{"compound": "Ru4PdNi3Si4", "space_group": "Pm", "system": "-1% uniaxial strain along [010]", "method": "r²SCAN", "D(E) averaged from about 0.4 eV below to about 0.4 eV above EF [states/eV per atom]": 0.672, "E(ε) − E(0) [meV per atom]": 1.044, "uniaxial normal stress (compression negative) [GPa]": -2.576}